First-principles data

DFT (r2SCAN) predicts that Y4C5 (Pbam) has a maximum phonon frequency ω_max at the Gamma point (no NAC) of 1475 cm^-1.